DFT results

When a Zr dopant on a Sn site in rutile O$_{2}$Sn (12.5% Zr doping) is calculated with optB86b-vdW, the computed max. energy gap near E$_{F}$ is 1.324 eV and the computed electronic gap between occupied and empty levels is 1.324 eV. In experiments on undoped O2Sn (P42/mnm), the band gap is 3.5 eV (approximate).
When an In dopant on a Ga site in Al$_{2}$GaN$_{5}$Sc$_{2}$ [R-3m, rhombohedral] (1 in every 4 substituted) is calculated with DFT-r2SCAN, the computed max. energy gap near E$_{F}$ is 1.680 eV and the computed electronic gap between occupied and empty levels is 1.680 eV.
When a neutral Ga vacancy (next to 1 Ga and 3 P) in AsGa$_{3}$P$_{2}$ [C2/m, monoclinic] (36 atoms per supercell) is calculated with RS-DDH (remark: doubtful), the computed max. energy gap near E$_{F}$ is 0.354 eV and the computed electronic gap between occupied and empty levels is 0.000 eV.
When cubic Ba2O6UZn [Fm-3m] is calculated with PBEsol+SOC, the computed max. energy gap near E$_{F}$ is 1.366 eV and the computed electronic gap between occupied and empty levels is 1.366 eV.